Q: What does DFT (r2SCAN) give for Ca2VO4 (space group I4/mmm)?
A: The energy of formation is -3.10 eV/atom.

Task: estimate the DFT (PBEsol) result for 6H-BaRuO3 (space group P63/mmc).
Answer: energy of formation -1.94 eV/atom

Q: What does DFT (PBEsol) give for PbCuF4 (space group C2/m)?
A: The energy of formation is -1.92 eV/atom.

Task: estimate the MS0 result for Ti2LiC (space group R-3m) (remark: doubtful: it includes the strain energy of another functional's geometry).
Answer: energy of formation -0.35 eV/atom

Q: What does rev-vdW-DF2 give for TaW2S6 (space group Cm)?
A: The energy of formation is -1.04 eV/atom.

Q: What does vdW-DF2 give for Cd3Mg2S3Se2 (space group Imm2) (remark: doubtful: it includes the strain energy of another functional's geometry)?
A: The energy of formation is -1.16 eV/atom.

Task: estimate the PET-OMat-S (machine-learned potential) result for FeRuCe (space group Imma).
Answer: energy of formation -0.21 eV/atom

Q: What does vdW-DF-cx give for Ti5NbRu6 (space group Immm) (remark: doubtful: it includes the strain energy of another functional's geometry)?
A: The energy of formation is -0.70 eV/atom.

Task: estimate the PET-OMat-S (machine-learned potential) result for Rh2CrCa (space group P4/mmm).
Answer: energy of formation -0.10 eV/atom

Q: What does DFT (PBEsol) give for NiTi (space group R-3m) (remark: doubtful: it relaxed to a cell whose proportions differ from the given one's by over 8%)?
A: The energy of formation is -0.10 eV/atom.
Experiment gives NiTi (B2, Pm-3m) a formation enthalpy of -67 kJ/mol.

Q: What does PET-OMat-S (machine-learned potential) give for NiPt4RuGe4 (space group Amm2)?
A: The energy of formation is -0.32 eV/atom.

Task: estimate the TM result for Fe11Si (space group Cmmm) (remark: doubtful: it includes the strain energy of another functional's geometry).
Answer: energy of formation -0.11 eV/atom

Q: What does MACE-MPA-0 (machine-learned potential) give for BiTiBaNaO6 (space group F-43m)?
A: The energy of formation is -2.18 eV/atom.

Q: What does r²SCAN+SOC give for HgAg3Ti4Zr4 (space group I4mm)?
A: The energy of formation is -0.09 eV/atom.

Task: estimate the MACE-MPA-0+D3(BJ) (machine-learned potential) result for GeH4 (space group I-43m).
Answer: energy of formation 0.03 eV/atom

Q: What does DFT (r2SCAN) give for Cu2ScYTe4 (space group P2/m)?
A: The energy of formation is -1.00 eV/atom.

Task: estimate the mBEEF result for TaTi7N4 (space group P3m1) (remark: doubtful: it includes the strain energy of another functional's geometry).
Answer: energy of formation -1.30 eV/atom

Q: What does DFT (PBEsol) give for Sn4LiPt3Sr2 (space group P-4m2)?
A: The energy of formation is -0.75 eV/atom.

Q: What does PBEsol+D3 give for BiAgS2 (space group R-3m) (remark: doubtful: it includes the strain energy of another functional's geometry)?
A: The energy of formation is -0.39 eV/atom.
In experiments on BiAgS2 (phase not stated), the formation enthalpy is -118.6 kJ/mol (298 K, EMF).

Q: What does WC give for 2H-TaLiS2?
A: The energy of formation is -1.38 eV/atom.

Q: What does PET-OMat-S (machine-learned potential) give for Sc4AsP3S8Se8 (space group C2)?
A: The energy of formation is -0.72 eV/atom.

Q: What does SevenNet-l3i5+D3(BJ) (machine-learned potential) give for Ag2MgF12 (space group P-4m2) (remark: doubtful: it relaxed to a cell whose proportions differ from the given one's by over 8%)?
A: The energy of formation is -1.10 eV/atom.

Task: estimate the MACE-MPA-0 (machine-learned potential) result for Fe3Co4Mn3 (space group P3m1).
Answer: energy of formation 0.06 eV/atom

Q: What does DFT (PBEsol) give for LaNiNb2O7F (space group P4/mmm)?
A: The energy of formation is -2.53 eV/atom.